Computed values

[MS2] ordered Ge0.2Si0.8C (C2, monoclinic): computed largest energy gap near the Fermi level = 1.202 eV, computed HOMO-LUMO gap = 1.202 eV
[LDA] rhombohedral LAO (R-3c, rhombohedral), Sn-for-Al substitution, 1 in 8 (remark: doubtful: it includes the strain energy of another functional's geometry): ΔE_sub = 7.55 eV
[PBEsol] Cd3Zn4Te7 (R3m, rhombohedral): elastic tensor component C13 = 29.24 GPa, elastic tensor component C33 = 83.48 GPa, elastic tensor component C44 = 16.00 GPa, polycrystalline Poisson's ratio ν (Hill average) = 0.321
[rev-vdW-DF2] Ca2AgSi3 (Fmmm, orthorhombic), Pd-for-Ag substitution, 1 in 4: ΔE_sub = -1.38 eV